Computed values

| compound | space group | measured | theory | frequency of the strongest IR mode [1/cm] | IIR of the strongest band [km/mol] | ΣI_IR [km/mol] | maximum polar-mode LO frequency ωLO [1/cm] |
|---|---|---|---|---|---|---|---|
| TlBF4 | Pnma | - | DFT-r2SCAN | 995 | 758 | 2383 | 1152 |
| Ga2S3 | I41md | Ga2S3 (γ, F-43m): zone-centre LO phonon = 10.8 THz (298 K, infrared reflectivity) | r2SCAN+rVV10 and r2SCAN | 275 | 546 | 1379 | 414 |
| SrAg₂SiS₄ | I222 | - | DFT-r2SCAN | 505 | 616 | 2623 | 537 |
| BaSr₃Sn₂ | Pmc2₁ | - | DFT-r2SCAN | 122 | 162 | 1269 | 144 |
| TeSe₂ | C2 | - | r2SCAN+rVV10 and r2SCAN | 112 | 136 | 277 | 195 |
| Ba₂SnVO₆ | I4/mmm | - | r2SCAN+U and HSE06 | 257 | 4160 | 12763 | 744 |
| rhombohedral In₂O₃ | - | - | DFT-r2SCAN | 425 | 1543 | 3400 | 602 |
| MgTeO₃ | Pnma | - | DFT-r2SCAN | 614 | 644 | 3838 | 749 |
| PbEr2S4 | Pnma | - | DFT-r2SCAN | 167 | 1237 | 4063 | 342 |
| MgGe(PO4)2 | C2/m | - | DFT-r2SCAN | 903 | 2219 | 9111 | 1286 |
| Li₂CuO₂ | Immm | - | r2SCAN and HSE06 | 471 | 988 | 2374 | 716 |
| KMoO(PO₄)Cl | P4/nmm | - | r2SCAN+U and HSE06 | 991 | 4239 | 7285 | 1178 |
| La₃UO₆Cl₃ | P6₃/m | - | DFT-r2SCAN | 503 | 2352 | 9960 | 589 |
| LaCuFeO₄(O₂) | P1 | - | r2SCAN+U and HSE06 | 557 | 990 | 5270 | 1192 |
| La₂CuSbS₅ | Ima2 | - | DFT-r2SCAN | 144 | 817 | 4918 | 354 |
| CuNi₃O₄ | Cmmm | - | r2SCAN+U and HSE06 | 418 | 1631 | 4456 | 612 |
| Sr₂Ag(PO₄)₂ | C2/m | - | r2SCAN and HSE06 | 920 | 2889 | 8090 | 1141 |
| Al₂GeS | I4̄2d | - | DFT-r2SCAN | 340 | 646 | 1913 | 428 |
| Ba₂La₂NiTe₂O₁₂ | R3̄ | - | r2SCAN+U and HSE06 | 368 | 4110 | 13236 | 729 |
| SnB₄O₇ | Pmn2₁ | - | DFT-r2SCAN | 720 | 1800 | 13650 | 1335 |
| CaBiO(PO₄) | P1̄ | - | DFT-r2SCAN | 1031 | 1155 | 6568 | 1116 |
| SrCa₃Ti₄O₁₂ | Pm | - | DFT-r2SCAN | 17 | 10091 | 39531 | 820 |
| W2MoTe6 | P-6m2 | - | r2SCAN+rVV10 and r2SCAN | 238 | 273 | 535 | 293 |
| AuSb₂F₁₂ | P1̄ | - | r2SCAN+rVV10 and HSE06 | 461 | 409 | 2925 | 720 |
| Ba₂AgCuSe₂F₂ | P4̄m2 | - | DFT-r2SCAN | 203 | 570 | 1832 | 344 |
| LiPb₂B₅O₁₀ | P2₁/m | - | DFT-r2SCAN | 1285 | 2435 | 15955 | 1465 |
| MnN₂F₄ | C2/m | - | r2SCAN+U+rVV10 and HSE06 | 370 | 879 | 1601 | 834 |
| 8H-SiC | P63mc | SiC (3C, F-43m): zone-centre LO phonon = 972.7 cm⁻¹ (Raman scattering) | DFT-r2SCAN | 800 | 1697 | 2581 | 978 |
| NiTa₂Te₂O₁₀ | P1̄ | - | r2SCAN+U and HSE06 | 622 | 1952 | 16646 | 881 |
| Bi₄Cu₃V₂O₁₄ | P1̄ | - | r2SCAN and HSE06 | 813 | 3061 | 21070 | 944 |
| Rb2U3O8(TeO3)2 | P-1 | - | DFT-r2SCAN | 834 | 2457 | 16476 | 909 |
| 2H-YCuO2 | P63/mmc | - | DFT-r2SCAN | 329 | 1383 | 2272 | 726 |